HSE06 gives Ca2Sn3O8 (No. 186) a lattice thermal conductivity along the most conductive direction at 300 K from the Boltzmann transport equation with HSE06 of 8.77 W/m-K.

HSE06 predicts that Bi2NiO6 (P42/mnm) (temperature: 300) (remark: without scattering by spins) has a lattice thermal conductivity along the most conductive direction at 300 K from the Boltzmann transport equation with HSE06 of 13.80 W/m-K, an orientation-averaged phonon thermal conductivity at 300 K excluding phonon-isotope scattering (BTE with the HSE06 hybrid functional) of 12.74 W/m-K, a κ_ph(300 K) along a from HSE06 Boltzmann transport calculations of 12.12 W/m-K, a lattice contribution to the thermal conductivity along b at 300 K (Boltzmann transport, HSE06 hybrid functional) of 12.12 W/m-K and a component of the lattice thermal conductivity tensor along c at 300 K (DFT-HSE06, BTE) of 13.80 W/m-K.

HSE06 predicts that Zn2GeSiP4 (No. 82) has a lattice thermal conductivity along the most conductive direction at 300 K from the Boltzmann transport equation with HSE06 of 30.08 W/m-K.

HSE06 gives Y3ScO6 (No. 206) a lattice thermal conductivity along the most conductive direction at 300 K from the Boltzmann transport equation with HSE06 of 8.34 W/m-K.

HSE06 gives Si2ON2 (No. 36) a lattice thermal conductivity along the most conductive direction at 300 K from the Boltzmann transport equation with HSE06 of 99.00 W/m-K.

HSE06 gives Sr3SbBO3 (No. 194) a lattice thermal conductivity along the most conductive direction at 300 K from the Boltzmann transport equation with HSE06 of 2.57 W/m-K.

HSE06 predicts that Mg2SnSiN4 (No. 121) (temperature: 300) has a lattice thermal conductivity along the most conductive direction at 300 K from the Boltzmann transport equation with HSE06 of 54.52 W/m-K, an orientation-averaged phonon thermal conductivity at 300 K excluding phonon-isotope scattering (BTE with the HSE06 hybrid functional) of 56.52 W/m-K, a fractional four-phonon scattering rate Γ_4/Γ_tot of heat-carrying phonons at 300 K from the HSE06 Boltzmann transport equation (BTE) of 1.5 %, a cutoff MFP giving half of the total lattice thermal conductivity at 300 K by the BTE with the HSE06 hybrid functional of 208.3 nm, a κ_ph(300 K) along a from HSE06 Boltzmann transport calculations of 54.52 W/m-K and a lattice contribution to the thermal conductivity along b at 300 K (Boltzmann transport, HSE06 hybrid functional) of 54.52 W/m-K.

HSE06 predicts that Y3O4Br (No. 63) has a lattice thermal conductivity along the most conductive direction at 300 K from the Boltzmann transport equation with HSE06 of 7.17 W/m-K.

HSE06 gives SiN2 (Pa-3) (temperature: 300) a lattice thermal conductivity along the most conductive direction at 300 K from the Boltzmann transport equation with HSE06 of 239.00 W/m-K, an orientation-averaged phonon thermal conductivity at 300 K excluding phonon-isotope scattering (BTE with the HSE06 hybrid functional) of 258.87 W/m-K, a fractional four-phonon scattering rate Γ_4/Γ_tot of heat-carrying phonons at 300 K from the HSE06 Boltzmann transport equation (BTE) of 1.8 %, a cutoff MFP giving half of the total lattice thermal conductivity at 300 K by the BTE with the HSE06 hybrid functional of 222.1 nm, a κ_ph(300 K) along a from HSE06 Boltzmann transport calculations of 239.00 W/m-K and a lattice contribution to the thermal conductivity along b at 300 K (Boltzmann transport, HSE06 hybrid functional) of 239.00 W/m-K.

HSE06 gives Sr2Bi2O5 (No. 11) a lattice thermal conductivity along the most conductive direction at 300 K from the Boltzmann transport equation with HSE06 of 3.00 W/m-K.

HSE06 predicts that Rh2WO6 (No. 136) (temperature: 300) has a lattice thermal conductivity along the most conductive direction at 300 K from the Boltzmann transport equation with HSE06 of 22.52 W/m-K, an orientation-averaged phonon thermal conductivity at 300 K excluding phonon-isotope scattering (BTE with the HSE06 hybrid functional) of 20.56 W/m-K, a fractional four-phonon scattering rate Γ_4/Γ_tot of heat-carrying phonons at 300 K from the HSE06 Boltzmann transport equation (BTE) of 4.6 %, a cutoff MFP giving half of the total lattice thermal conductivity at 300 K by the BTE with the HSE06 hybrid functional of 72.1 nm, a κ_ph(300 K) along a from HSE06 Boltzmann transport calculations of 22.52 W/m-K and a lattice contribution to the thermal conductivity along b at 300 K (Boltzmann transport, HSE06 hybrid functional) of 22.52 W/m-K.

HSE06 predicts that MgHg3S4 (No. 215) (temperature: 300) has a lattice thermal conductivity along the most conductive direction at 300 K from the Boltzmann transport equation with HSE06 of 1.25 W/m-K, an orientation-averaged phonon thermal conductivity at 300 K excluding phonon-isotope scattering (BTE with the HSE06 hybrid functional) of 1.25 W/m-K, a fractional four-phonon scattering rate Γ_4/Γ_tot of heat-carrying phonons at 300 K from the HSE06 Boltzmann transport equation (BTE) of 35.7 %, a cutoff MFP giving half of the total lattice thermal conductivity at 300 K by the BTE with the HSE06 hybrid functional of 54.8 nm, a κ_ph(300 K) along a from HSE06 Boltzmann transport calculations of 1.25 W/m-K and a lattice contribution to the thermal conductivity along b at 300 K (Boltzmann transport, HSE06 hybrid functional) of 1.25 W/m-K.

HSE06 gives Be2SeS (P-4m2) a lattice thermal conductivity along the most conductive direction at 300 K from the Boltzmann transport equation with HSE06 of 92.94 W/m-K and a relative increase in HSE06 κ_ph at T = 300 K with all elements monoisotopic of 34.1 %.

HSE06 gives CdPt3O6 (No. 65) (temperature: 300) a lattice thermal conductivity along the most conductive direction at 300 K from the Boltzmann transport equation with HSE06 of 57.28 W/m-K, an orientation-averaged phonon thermal conductivity at 300 K excluding phonon-isotope scattering (BTE with the HSE06 hybrid functional) of 45.59 W/m-K, a fractional four-phonon scattering rate Γ_4/Γ_tot of heat-carrying phonons at 300 K from the HSE06 Boltzmann transport equation (BTE) of 6.5 %, a cutoff MFP giving half of the total lattice thermal conductivity at 300 K by the BTE with the HSE06 hybrid functional of 191.8 nm, a κ_ph(300 K) along a from HSE06 Boltzmann transport calculations of 42.37 W/m-K and a lattice contribution to the thermal conductivity along b at 300 K (Boltzmann transport, HSE06 hybrid functional) of 33.39 W/m-K.

HSE06 gives MgCd4O5 (No. 187) (remark: metallic, and in good metals electrons carry most of the heat; the lattice part leaves out scattering by electrons, so may be too high) a lattice thermal conductivity along the most conductive direction at 300 K from the Boltzmann transport equation with HSE06 of 6.95 W/m-K.

HSE06 gives SrCu2S2 (I41/amd) a lattice thermal conductivity along the most conductive direction at 300 K from the Boltzmann transport equation with HSE06 of 1.49 W/m-K.

HSE06 predicts that K2ThTe3 (No. 12) (temperature: 300) has a lattice thermal conductivity along the most conductive direction at 300 K from the Boltzmann transport equation with HSE06 of 1.12 W/m-K, an orientation-averaged phonon thermal conductivity at 300 K excluding phonon-isotope scattering (BTE with the HSE06 hybrid functional) of 0.87 W/m-K, a fractional four-phonon scattering rate Γ_4/Γ_tot of heat-carrying phonons at 300 K from the HSE06 Boltzmann transport equation (BTE) of 12.2 %, a cutoff MFP giving half of the total lattice thermal conductivity at 300 K by the BTE with the HSE06 hybrid functional of 16.5 nm, a κ_ph(300 K) along a from HSE06 Boltzmann transport calculations of 1.12 W/m-K and a lattice contribution to the thermal conductivity along b at 300 K (Boltzmann transport, HSE06 hybrid functional) of 0.90 W/m-K.

HSE06 gives MgCd2Te3 (No. 44) (temperature: 300, grain: 20) a lattice thermal conductivity along the most conductive direction at 300 K from the Boltzmann transport equation with HSE06 of 5.83 W/m-K, an orientation-averaged phonon thermal conductivity at 300 K excluding phonon-isotope scattering (BTE with the HSE06 hybrid functional) of 5.55 W/m-K, a fractional four-phonon scattering rate Γ_4/Γ_tot of heat-carrying phonons at 300 K from the HSE06 Boltzmann transport equation (BTE) of 19.2 %, a cutoff MFP giving half of the total lattice thermal conductivity at 300 K by the BTE with the HSE06 hybrid functional of 193.0 nm, a κ_ph(300 K) along a from HSE06 Boltzmann transport calculations of 5.83 W/m-K and a lattice contribution to the thermal conductivity along b at 300 K (Boltzmann transport, HSE06 hybrid functional) of 5.08 W/m-K.

HSE06 predicts that LiNdTi2O6 (No. 26) has a lattice thermal conductivity along the most conductive direction at 300 K from the Boltzmann transport equation with HSE06 of 4.14 W/m-K.

HSE06 gives Zr3N4 (Pnma) a lattice thermal conductivity along the most conductive direction at 300 K from the Boltzmann transport equation with HSE06 of 8.62 W/m-K.

HSE06 predicts that MgZn2S3 (No. 36) has a lattice thermal conductivity along the most conductive direction at 300 K from the Boltzmann transport equation with HSE06 of 16.59 W/m-K.

HSE06 predicts that MgZn2Te3 (No. 9) (temperature: 300) has a lattice thermal conductivity along the most conductive direction at 300 K from the Boltzmann transport equation with HSE06 of 12.87 W/m-K, an orientation-averaged phonon thermal conductivity at 300 K excluding phonon-isotope scattering (BTE with the HSE06 hybrid functional) of 12.44 W/m-K, a fractional four-phonon scattering rate Γ_4/Γ_tot of heat-carrying phonons at 300 K from the HSE06 Boltzmann transport equation (BTE) of 19.4 %, a cutoff MFP giving half of the total lattice thermal conductivity at 300 K by the BTE with the HSE06 hybrid functional of 396.6 nm, a κ_ph(300 K) along a from HSE06 Boltzmann transport calculations of 12.50 W/m-K and a lattice contribution to the thermal conductivity along b at 300 K (Boltzmann transport, HSE06 hybrid functional) of 11.73 W/m-K.

HSE06 gives PbSb2O6-type CaSb2O6 (No. 162) a lattice thermal conductivity along the most conductive direction at 300 K from the Boltzmann transport equation with HSE06 of 16.95 W/m-K.

HSE06 gives AgZn2InS4 (No. 82) (temperature: 300, grain: 20) a lattice thermal conductivity along the most conductive direction at 300 K from the Boltzmann transport equation with HSE06 of 5.20 W/m-K, an orientation-averaged phonon thermal conductivity at 300 K excluding phonon-isotope scattering (BTE with the HSE06 hybrid functional) of 5.17 W/m-K, a fractional four-phonon scattering rate Γ_4/Γ_tot of heat-carrying phonons at 300 K from the HSE06 Boltzmann transport equation (BTE) of 23.7 %, a cutoff MFP giving half of the total lattice thermal conductivity at 300 K by the BTE with the HSE06 hybrid functional of 148.1 nm, a κ_ph(300 K) along a from HSE06 Boltzmann transport calculations of 5.20 W/m-K and a lattice contribution to the thermal conductivity along b at 300 K (Boltzmann transport, HSE06 hybrid functional) of 5.20 W/m-K.

HSE06 predicts that monoclinic NaNiO2 (temperature: 300) (remark: without scattering by spins) has a lattice thermal conductivity along the most conductive direction at 300 K from the Boltzmann transport equation with HSE06 of 33.36 W/m-K, an orientation-averaged phonon thermal conductivity at 300 K excluding phonon-isotope scattering (BTE with the HSE06 hybrid functional) of 17.82 W/m-K, a κ_ph(300 K) along a from HSE06 Boltzmann transport calculations of 11.59 W/m-K, a lattice contribution to the thermal conductivity along b at 300 K (Boltzmann transport, HSE06 hybrid functional) of 33.36 W/m-K and a component of the lattice thermal conductivity tensor along c at 300 K (DFT-HSE06, BTE) of 7.75 W/m-K.

HSE06 predicts that AgSnON (No. 26) has a lattice thermal conductivity along the most conductive direction at 300 K from the Boltzmann transport equation with HSE06 of 8.69 W/m-K and a relative increase in HSE06 κ_ph at T = 300 K with all elements monoisotopic of 1.4 %.

HSE06 gives CaWO4 (No. 88) (temperature: 300) a lattice thermal conductivity along the most conductive direction at 300 K from the Boltzmann transport equation with HSE06 of 2.41 W/m-K, an orientation-averaged phonon thermal conductivity at 300 K excluding phonon-isotope scattering (BTE with the HSE06 hybrid functional) of 2.38 W/m-K, a fractional four-phonon scattering rate Γ_4/Γ_tot of heat-carrying phonons at 300 K from the HSE06 Boltzmann transport equation (BTE) of 5.9 %, a cutoff MFP giving half of the total lattice thermal conductivity at 300 K by the BTE with the HSE06 hybrid functional of 7.5 nm, a κ_ph(300 K) along a from HSE06 Boltzmann transport calculations of 2.41 W/m-K and a lattice contribution to the thermal conductivity along b at 300 K (Boltzmann transport, HSE06 hybrid functional) of 2.41 W/m-K. Measurements on it find a thermal conductivity of 4.6 W/(m K) (single crystal).

HSE06 predicts that Hf2O(AsO4)2 (No. 12) has a lattice thermal conductivity along the most conductive direction at 300 K from the Boltzmann transport equation with HSE06 of 7.33 W/m-K.

HSE06 predicts that ErZnAsO (No. 129) has a lattice thermal conductivity along the most conductive direction at 300 K from the Boltzmann transport equation with HSE06 of 6.96 W/m-K.

HSE06 predicts that BaTe2O6 (No. 63) (temperature: 300) has a lattice thermal conductivity along the most conductive direction at 300 K from the Boltzmann transport equation with HSE06 of 2.16 W/m-K, an orientation-averaged phonon thermal conductivity at 300 K excluding phonon-isotope scattering (BTE with the HSE06 hybrid functional) of 1.49 W/m-K, a fractional four-phonon scattering rate Γ_4/Γ_tot of heat-carrying phonons at 300 K from the HSE06 Boltzmann transport equation (BTE) of 18.0 %, a cutoff MFP giving half of the total lattice thermal conductivity at 300 K by the BTE with the HSE06 hybrid functional of 1.6 nm, a κ_ph(300 K) along a from HSE06 Boltzmann transport calculations of 2.16 W/m-K and a lattice contribution to the thermal conductivity along b at 300 K (Boltzmann transport, HSE06 hybrid functional) of 0.41 W/m-K.

HSE06 gives ZnH3CPO4 (No. 148) a lattice thermal conductivity along the most conductive direction at 300 K from the Boltzmann transport equation with HSE06 of 2.35 W/m-K.

HSE06 gives Cd2Ge2AsP3 (No. 5) a lattice thermal conductivity along the most conductive direction at 300 K from the Boltzmann transport equation with HSE06 of 12.24 W/m-K.